First-principles data

transition-state theory on ωB97M-V//r²SCAN+rVV10 predicts that the ligand transfer F* + HCl → Cl* + HF, which hands Cl to a top In atom (originally bonded to 3 O and 3 F) on fluorinated bixbyite In2O3(111) with 3.4 F/nm² (cell area 1.78 nm²) (remark: r2SCAN+rVV10 missed its lab check on barriers; a barrierless path may exist) has a log10 of the rate of crossing the barrier in s⁻¹ (from the gas at 1 Torr, per free site, 150 °C) of -0.3, a log10 of the rate of crossing the barrier in s⁻¹ (from the gas at 1 Torr, per free site, 250 °C) of 0.2, a log10 of the rate of crossing the barrier in s⁻¹ (from the gas at 1 Torr, per free site, 350 °C) of 0.6, a log10 of the rate constant of crossing the barrier in s⁻¹ (from the adsorbed state, 150 °C) of 6.8 and a log10 of the rate constant of crossing the barrier in s⁻¹ (from the adsorbed state, 250 °C) of 7.7.

CCSD(T)//ωB97X-D3(BJ) predicts that the dissociative attachment of a free electron to WHF (gas phase, products WF⁻ and H) (remark: not checked against measurements) has a thermochemical threshold energy at 0 K of 1.72 eV.

r²SCAN+rVV10 gives O vacancy in the vicinity of the a-InGaZnO4/a-Al2O3 interface (2.0 Å into the amorphous Al2O3 from interface 2, total charge 0, reaction: the O vacancy + H2 → 2 H on its cations) (remark: one path at one site in one model; may include a change elsewhere in the stack; not checked against measurements) an energy of the final state relative to the neutral site alone and H2 in the gas of -0.46 eV.

DFT (r2SCAN) predicts that a Ga atom (bonded to 4 O; 3.60 Å from the defect) at interstitial H (charge -1; as H on metal; nearest metals Zn at 1.7 Å, Zn at 2.1 Å, Ga at 2.5 Å, In at 3.2 Å and Zn at 3.4 Å) in amorphous 1:3:2 indium-gallium-zinc oxide (remark: not checked against measurements; a learned potential made the glass; usually not the lowest form at this charge; without the cell's charged background, about 0.2 eV higher per unit of positive charge; with the core hole its sign may differ) has an initial-state Ga 1s binding-energy shift (relative to its element's mean in the defect-free film) of 0.08 eV and an initial-state Ga 1s binding-energy shift (relative to the same atom without the defect) of -0.06 eV.

ωB97M-V//ωB97X-D3(BJ) gives gaseous CH2I (name: iodomethyl radical) a C 2p share of the orbital emptied by vertical ionization of 68 %, a I 5p share of the orbital emptied by vertical ionization of 30 % and a root-mean-square radius of the orbital emptied by vertical ionization of 1.6 Å.

harmonic transition-state theory on r²SCAN+rVV10//rev-vdW-DF2 gives the dissociation of adsorbed CHCC into adsorbed CH and C2 on the Si-terminated TaSi2(10-12) surface (remark: the same calculation in rev-vdW-DF2 missed its lab check on barriers) a log10 of the backward rate constant in s⁻¹ (300 °C, per site at unit coverages) of 4.2.

HSE06 ΔSCF on r²SCAN geometries gives the Sb–vacancy pair (Sb_{Si}–Vac_{Si}) in silicon (charge -1, atom: Si with 3 Si at 2.34 to 2.39 Å and 1 Sb at 2.83 Å, 2.3 Å from the defect) (remark: such values missed their lab check; the ground state's spin is unsure; one k-point can split like atoms by about 0.3 eV; the frozen core may make Si's shifts 10 to 20% too large) a core-level Si 2p binding-energy shift (relative to the perfect crystal) of -0.73 eV.

DD-r²SCAN gives an interstitial C atom in quartz (silicon dioxide) [P3221] (lowest formation energy configuration for each q) (remark: not checked against measurements) a relaxation volume (charge -1, Fermi level at the valence band top) of 7.2 Å³ and a relaxation volume (charge -1, Fermi level at the conduction band bottom) of -13.5 Å³.

optB88-vdW//rev-vdW-DF2 predicts that the reaction NH* + O* → OH* + N* on Si-terminated CoSi2(111) precovered with 5.4 SiCl per nm² (A = 1.12 nm²) (remark: the same calculation in rev-vdW-DF2 missed its lab check on clean surfaces' barriers; a lower minimum lies just before the saddle; only an estimate, as no saddle converged; the top lies below the separated reactants or products) has an activation barrier from the separately adsorbed reactants of 0.32 eV.

ωB97M-V/SMD//B3LYP-D4 predicts that HF-mediated Ge–O bond scission in the GeO2 model cluster Ge(OH)3-OGe(OH)3 in water (extra explicit waters: 3, etchant: 1 M, mechanism: associative) (remark: this method missed its lab check) has a gas-phase electronic part of the Gibbs energy barrier at 25 °C of -50.5 kJ/mol, a continuum solvation part of the Gibbs energy barrier at 25 °C of 11.7 kJ/mol, a zero-point part of the Gibbs energy barrier at 25 °C of 11.8 kJ/mol, a thermal enthalpy part of the Gibbs energy barrier at 25 °C of -4.9 kJ/mol and an entropic (-TΔS) part of the Gibbs energy barrier at 25 °C of 64.6 kJ/mol.

HSE06 on r²SCAN geometries predicts that an H atom (neighbours Zn at 1.70 Å (which has 3 O), In at 2.02 Å (4 O), In at 2.32 Å (5 O); nearest O at 2.72 and 2.92 Å) at an O vacancy holding one H (charge 0; as H on metal; the missing O was bonded to 2 In and 1 Zn; nearest metals Zn at 1.8 Å, In at 2.1 Å, In at 2.3 Å, In at 3.4 Å and Zn at 3.4 Å) in amorphous 2:1:3 indium-gallium-zinc oxide (remark: a learned potential made the glass; it may ionize in a larger cell; this form is never the stable one in HSE06) has a net s spin on the atom (in its PAW sphere) of 0.023 electrons.

harmonic transition-state theory on RPBE//rev-vdW-DF2 gives TaCl4(ads) → TaCl3(ads) + Cl(ads) on ε-TaN(10-11) (N termination) a log10 of the forward rate constant in s⁻¹ (200 °C) of 10.9, a log10 of the forward rate constant in s⁻¹ (300 °C) of 11.2, a log10 of the forward rate constant in s⁻¹ (400 °C) of 11.4 and a log10 of the backward rate constant in s⁻¹ (300 °C, per site at unit coverages) of 3.8.

r²SCAN+rVV10 gives Al/F co-substituted polar orthorhombic ZrO2, Al at 12.5% of the cation sublattice and F at 6.25% of the anion sublattice (fully relaxed, single Zr28Al4O60F4 SQS) (remark: the polar phase is strongly distorted; a more distorted form of the stress-free polar phase is lower) a density of 5.685 g/cm³ and an effective polar phonon frequency of 257 cm-1.

HSE06 + Boltzmann transport with a constant mean free path gives germanium triphosphide [R-3m] (crystal structure from r2SCAN) (remark: the same calculation in r2SCAN missed its lab check) an apparent carrier density from the size of the mean Hall coefficient at 295 K of 2.76 ×10²² cm⁻³ and a Hall mobility at 295 K per nm of mean free path of 1.02 cm²/(V s).

r²SCAN+rVV10 gives SiH2(NMe2)2 adsorbed on bare anatase TiO2(101) (0.86 intact molecules per nm²) (remark: not checked against measurements; partly dissociated, with a bond stretched by over 18%) an adsorption energy (negative if bound) of -1.63 eV.

RPBE//r²SCAN+rVV10 gives the reaction Ru(chd)(CO)3 → RuC9H8O3* (in which its C bonds to the surface's N; Ru(chd)(CO)3 = tricarbonyl(1,3-cyclohexadiene)ruthenium) on clean TiN (100) facet (supercell area of 1.16 nm²) (remark: not checked against measurements) a reaction energy (from the separated reactants to the adsorbed products) of 0.97 eV.

r²SCAN + T-matrix and Boltzmann transport gives a Li-on-Si substitution in 4H-silicon carbide (4H phase, silicon k position, q = -3, orientation-averaged, no scattering by free electrons or holes) (remark: this method missed its lab check on dopants that give free carriers; the defect's scattering is probably a little low) a threshold defect concentration (lowering the lattice thermal conductivity at 300 K by 10%) of 1.5e+19 cm⁻³ and a threshold defect concentration (lowering the lattice thermal conductivity at 300 K by 50%) of 2.4e+20 cm⁻³.

binary-encounter-Bethe (BEB) theory on Hartree-Fock orbitals with an ωB97M-V threshold predicts that gaseous InMe(NiPr2) (name: (diisopropylamido)(methyl)indium) (remark: not checked against measurements) has a total electron-impact ionization cross section at 50 eV of 23.8 Å², a total electron-impact ionization cross section at 70 eV of 25.3 Å², a total electron-impact ionization cross section at 100 eV of 24.7 Å², a total electron-impact ionization cross section at 200 eV of 19.7 Å², a total electron-impact ionization cross section at 500 eV of 11.7 Å² and a total electron-impact ionization cross section at 1000 eV of 7.14 Å².

LAK ΔSCF on r²SCAN geometries predicts that an O atom (neighbours In at 2.06 Å (which has 5 O), In at 2.10 Å (5 O), In at 2.13 Å (5 O); 2.61 Å from the defect) at an O vacancy (charge 0; the missing O was bonded to 2 In and 2 Ga; nearest metals Ga at 1.5 Å, Ga at 1.7 Å, In at 2.3 Å, In at 2.4 Å and Ga at 3.4 Å) in amorphous In-Ga-Zn oxide (In:Ga:Zn = 4:1:1) (remark: not checked against measurements; a learned potential made the glass; the structure isn't a minimum in HSE06) has a core-level O 1s binding-energy shift (relative to its element's mean in the defect-free film) of -0.13 eV.

r²SCAN+rVV10//rev-vdW-DF2 predicts that the elementary step Al(CH3)3* → Al(CH3)2* + CH3* on RhAl(110) with mixed Al/Rh termination (remark: the same calculation in rev-vdW-DF2 missed its lab check; the top lies below the separated reactants or products) has an activation barrier from the adsorbed reactant of -0.03 eV and an energy of the transition state relative to the gas-phase reactant of -1.70 eV.

RPBE//rev-vdW-DF2 predicts that PF3* on Si-terminated Mo3Si(110) (remark: the same calculation in rev-vdW-DF2 missed its lab check) has an adsorption energy (negative if bound) of -0.87 eV and a formation energy (against HF(g), PH3(g) and H2(g)) of -1.88 eV.

PW6B95-D3(BJ)//ωB97X-D3(BJ) predicts that the gas-phase ligand exchange MoOCl4 + Zn(C2H5)2 → MoO(C2H5)Cl3 + Zn(C2H5)Cl (remark: not checked against measurements) has a reaction enthalpy at 298 K of -92.8 kJ/mol.

r²SCAN+rVV10 on rescaled rev-vdW-DF2 geometries predicts that substitutional Pt on the Si site 0.5 Å below the Si/Ti-terminated C54-TiSi2(131) surface (lattice parameters a < b < c) (remark: the same calculation in rev-vdW-DF2 missed its lab check on pure metals) has a substitution energy (Pt taken from solid Pt, Si returned to solid Si) of -0.49 eV and a segregation energy (from the like site 4.6 Å deep, negative if this site is favored) of -1.30 eV.

TASK predicts that an O vacancy near the interface of amorphous HfO2 on amorphous InGaZn4O7 (6.7 Å into the amorphous InGaZn4O7 from interface 1, at a site bonded to 2 Ga + 1 Zn) (remark: one site in one model; one charge is only metastable; not converged with the cell's size; a lower structure may be missing; the same calculation in HSE06 missed its lab check) has a transition level above valence band of amorphous InGaZn4O7 (+2/+1) of 3.70 eV.